At the DFT-PBEsol level, AgAlS2 (P-4m2, #115) shows a theoretical density of 3.998 g/cm³ and a nearest-neighbor distance averaged over all atoms of 2.332 angstrom. In experiments on AgAlS2 (chalcopyrite, I-42d), the density is 3.94 g/cm³.
At the DFT-r2SCAN level, Al5N2As2Sb (Cm, #8) shows a theoretical density of 4.114 g/cm³, a nearest-neighbor distance averaged over all atoms of 2.141 angstrom, a lattice parameter a of 12.17 angstrom, a unit-cell edge length b of 3.650 angstrom, a lattice parameter c of 9.180 angstrom and a lattice angle β of the conventional cell of 120.7 °.
At the DFT-PBEsol level, NiCo6Ag (P4/mmm, #123) shows a theoretical density of 9.672 g/cm³, a nearest-neighbor distance averaged over all atoms of 2.457 angstrom, a lattice parameter a of 3.558 angstrom, a lattice parameter c of 7.054 angstrom and a mean distance between the silver site and the 12 closest atoms of 2.555 angstrom.
According to DFT-r2SCAN, Pb2FeWO6 (Fm-3m, #225) has a theoretical density of 9.794 g/cm³, a nearest-neighbor distance averaged over all atoms of 2.128 angstrom, a lattice parameter a of 7.983 angstrom and a mean distance between the iron site and the 6 closest atoms of 2.050 angstrom. In experiments on Pb2FeWO6 (Fm-3m), a = 8.05 Å.
At the DFT-r2SCAN level, PbCrF6 (Fm-3m, #225) shows a theoretical density of 3.996 g/cm³, a nearest-neighbor distance averaged over all atoms of 1.903 angstrom, a lattice parameter a of 8.529 angstrom and a mean distance between the lead site and the 6 closest atoms of 2.437 angstrom.
According to DFT-PBEsol, PbPr2Sc2O7 (I4/mmm, #139) has a theoretical density of 6.957 g/cm³, a nearest-neighbor distance averaged over all atoms of 2.141 angstrom, a lattice parameter a of 4.009 angstrom, a lattice parameter c of 20.52 angstrom and a mean distance between the lead site and the 12 closest atoms of 2.986 angstrom.
According to DFT-PBEsol, CuPbSeF (P4/nmm, #129) has a theoretical density of 8.579 g/cm³, a nearest-neighbor distance averaged over all atoms of 2.508 angstrom, a lattice parameter a of 3.997 angstrom, a lattice parameter c of 8.933 angstrom and a mean distance between the copper site and the 8 closest atoms of 2.663 angstrom.
According to DFT-HSE06, pyrochlore Ca2Ta2O7 (under uniaxial strain of -1% in the [110] direction) has a theoretical density of 6.503 g/cm³, a nearest-neighbor distance averaged over all atoms of 2.046 angstrom, a minimum first-shell coordination distance d_min of O of 1.959 angstrom, a longest O–X distance (X = first-shell neighbor) of 2.261 angstrom and an avg. transverse strain ε_T of 0.229 %.
According to DFT-HSE06, CsYMnCl6 (P-31m, #162) has a theoretical density of 2.700 g/cm³, a nearest-neighbor distance averaged over all atoms of 2.693 angstrom, a lattice parameter a of 6.966 angstrom and a lattice parameter c of 14.33 angstrom.
At the DFT-r2SCAN level, MnCu2Ga (Fm-3m, #225) (initial structure: I4/mmm) shows a theoretical density of 8.059 g/cm³, a nearest-neighbor distance averaged over all atoms of 2.563 angstrom, a lattice parameter a of 5.920 angstrom and a min. NN distance for Cu of 2.563 angstrom.
At the DFT-HSE06 level, YCuS2 (P3m1) shows a theoretical density of 4.368 g/cm³, a nearest-neighbor distance averaged over all atoms of 2.422 angstrom, a lattice parameter a of 3.929 angstrom, a lattice parameter c of 6.159 angstrom and a min. NN distance for Cu of 2.305 angstrom.
According to DFT-r2SCAN, LaZnAlGaPb (P4mm, #99) has a theoretical density of 7.373 g/cm³, a nearest-neighbor distance averaged over all atoms of 2.742 angstrom, a lattice parameter a of 4.463 angstrom, a lattice parameter c of 22.98 angstrom and a mean distance between the lead site and the 5 closest atoms of 2.858 angstrom.
At the DFT-r2SCAN level, TiNi6P (P4/mmm, #123) shows a theoretical density of 8.235 g/cm³, a nearest-neighbor distance averaged over all atoms of 2.447 angstrom, a lattice parameter a of 3.524 angstrom, a lattice parameter c of 6.999 angstrom and a mean distance between the phosphorus site and the 12 closest atoms of 2.452 angstrom.
According to DFT-HSE06, Pb5SnSe6 (C2/m, #12) has a theoretical density of 7.766 g/cm³, a nearest-neighbor distance averaged over all atoms of 3.050 angstrom, a lattice parameter a of 7.526 angstrom, a unit-cell edge length b of 13.04 angstrom, a lattice parameter c of 7.527 angstrom and a lattice angle β of the conventional cell of 109.5 °.
According to DFT-PBEsol, FeCo2Ni (P2/m) has a theoretical density of 9.120 g/cm³, a nearest-neighbor distance averaged over all atoms of 2.461 angstrom, a lattice parameter a of 4.261 angstrom, a unit-cell edge length b of 2.464 angstrom, a lattice parameter c of 4.273 angstrom and a lattice angle β of the conventional cell of 109.4 °.
According to r2SCAN+D3(BJ), C10H10AuN2Te8 (P-1, #2) has a theoretical density of 4.127 g/cm³, a nearest-neighbor distance averaged over all atoms of 1.458 angstrom, a lattice parameter a of 8.161 angstrom, a unit-cell edge length b of 8.791 angstrom, a lattice parameter c of 17.17 angstrom and an average distance from the Te site to the atoms in its nearest-neighbour shell of 2.102 angstrom.
At the DFT-PBEsol level, RhPd3 (Cmmm, #65) shows a theoretical density of 12.28 g/cm³, a nearest-neighbor distance averaged over all atoms of 2.719 angstrom, a lattice parameter a of 5.438 angstrom, a unit-cell edge length b of 7.701 angstrom, a lattice parameter c of 2.727 angstrom and a mean distance between the rhodium site and the 12 closest atoms of 2.723 angstrom.
According to DFT-HSE06, K2CaCl4 (I4/mmm) has a theoretical density of 1.889 g/cm³, a nearest-neighbor distance averaged over all atoms of 2.784 angstrom, a lattice parameter a of 5.345 angstrom, a lattice parameter c of 16.01 angstrom and a mean distance between the chlorine site and the 2 closest atoms of 2.770 angstrom.
At the DFT-r2SCAN level, Nb3VO6 (P6322) shows a theoretical density of 6.102 g/cm³, a nearest-neighbor distance averaged over all atoms of 2.084 angstrom, a lattice parameter a of 5.048 angstrom, a lattice parameter c of 10.49 angstrom and a mean distance between the vanadium site and the 6 closest atoms of 2.069 angstrom.
According to rev-vdW-DF2, HfZrSn2Se2Te6 (Pm, #6) has a theoretical density of 6.518 g/cm³, a nearest-neighbor distance averaged over all atoms of 2.805 angstrom, a lattice parameter a of 7.231 angstrom, a unit-cell edge length b of 3.896 angstrom, a lattice parameter c of 12.94 angstrom and a lattice angle β of the conventional cell of 90.69 °.
At the DFT-PBEsol level, In2AlAsSb2 (F222, #22) shows a theoretical density of 6.637 g/cm³, a nearest-neighbor distance averaged over all atoms of 2.806 angstrom, a lattice parameter a of 3.082 angstrom, a unit-cell edge length b of 7.838 angstrom, a lattice parameter c of 23.82 angstrom and a mean distance between the arsenic site and the 4 closest atoms of 2.820 angstrom.
At the DFT-r2SCAN level, Ag2CuTiSe4 (I-4, #82) shows a theoretical density of 5.475 g/cm³, a nearest-neighbor distance averaged over all atoms of 2.459 angstrom, a lattice parameter a of 5.864 angstrom, a lattice parameter c of 11.35 angstrom and a mean distance between the titanium site and the 4 closest atoms of 2.402 angstrom.
According to r2SCAN+D3(BJ), HfTiSn2Se2Te6 (P1) has a theoretical density of 6.411 g/cm³, a nearest-neighbor distance averaged over all atoms of 2.727 angstrom, a lattice parameter a of 7.688 angstrom, a unit-cell edge length b of 7.695 angstrom, a lattice parameter c of 7.799 angstrom and a mean distance between the tin site and the 6 closest atoms of 2.891 angstrom.
According to DFT-PBEsol, TaNb2AsO10 (Cm, #8) (pressure: 8 GPa) has a theoretical density of 6.057 g/cm³, a nearest-neighbor distance averaged over all atoms of 1.823 angstrom and a mean distance between the arsenic site and the 6 closest atoms of 1.793 angstrom.
According to DFT-PBEsol, CuCoGe (P-62m, #189) has a theoretical density of 8.887 g/cm³, a nearest-neighbor distance averaged over all atoms of 2.359 angstrom, a lattice parameter a of 6.283 angstrom, a lattice parameter c of 3.199 angstrom and a mean distance between the copper site and the 11 closest atoms of 2.603 angstrom.
At the DFT-r2SCAN level, InAt (Fm-3m, #225) shows a theoretical density of 6.103 g/cm³, a nearest-neighbor distance averaged over all atoms of 3.535 angstrom, a lattice parameter a of 7.071 angstrom and a mean distance between the indium site and the 6 closest atoms of 3.535 angstrom.
According to DFT-HSE06, Zr3TiSe8 (Cmmm) has a theoretical density of 5.173 g/cm³, a nearest-neighbor distance averaged over all atoms of 2.570 angstrom, a lattice parameter a of 8.977 angstrom, a unit-cell edge length b of 9.030 angstrom, a lattice parameter c of 7.549 angstrom and a mean distance between the selenium site and the 3 closest atoms of 2.637 angstrom.
According to DFT-r2SCAN, Pb4Zn4Se7Te (P3m1, #156) has a theoretical density of 6.065 g/cm³, a nearest-neighbor distance averaged over all atoms of 2.637 angstrom, a lattice parameter a of 4.114 angstrom, a lattice parameter c of 33.08 angstrom and a mean distance between the lead site and the 4 closest atoms of 3.011 angstrom.
According to DFT-r2SCAN, TaPt2Ni (I4/mmm) has a theoretical density of 18.06 g/cm³, a nearest-neighbor distance averaged over all atoms of 2.725 angstrom, a lattice parameter a of 3.853 angstrom, a lattice parameter c of 7.799 angstrom and a min. NN distance for Pt of 2.725 angstrom.
According to DFT-r2SCAN, AlB2NSb2 (P3m1) has a theoretical density of 5.352 g/cm³, a nearest-neighbor distance averaged over all atoms of 1.987 angstrom, a lattice parameter a of 3.532 angstrom, a lattice parameter c of 8.793 angstrom and a mean distance between the aluminum site and the 3 closest atoms of 2.094 angstrom.
According to DFT-PBEsol, ZrCoNiCu (Pmmm, #47) has a theoretical density of 8.818 g/cm³, a nearest-neighbor distance averaged over all atoms of 2.557 angstrom, a lattice parameter a of 3.476 angstrom, a unit-cell edge length b of 3.751 angstrom, a lattice parameter c of 3.935 angstrom and a mean distance between the zirconium site and the 12 closest atoms of 2.633 angstrom.
According to DFT-HSE06, BaSr2MgTe4 (Imma, #74) has a theoretical density of 4.834 g/cm³, a nearest-neighbor distance averaged over all atoms of 3.244 angstrom, a lattice parameter a of 9.354 angstrom, a unit-cell edge length b of 9.371 angstrom and a lattice parameter c of 13.28 angstrom.